First-principles data

Calculations on Mn5Sb(PO4)6 (P1) with r²SCAN+U yield an electrons per atom (filled shells, Mn 3d) of 5.0, a band centre from the valence band top (filled shells, Mn 3d) of -3.23 eV, an electrons per atom (filled shells, Sb 5s) of 0.7, a band centre from the valence band top (filled shells, Sb 5s) of -11.32 eV, an electrons per atom (filled shells, Sb 5p) of 1.1 and a band centre from the valence band top (filled shells, Sb 5p) of -8.07 eV.
With r²SCAN+rVV10, we obtain for Ba₂UNpS₆ (P2₁/c, #14) an electrons per atom (filled shells, Np 5f) of 4.2, a band centre from the valence band top (filled shells, Np 5f) of -0.53 eV, an electrons per atom (filled shells, S 3p) of 4.7 and a band centre from the valence band top (filled shells, S 3p) of -2.83 eV.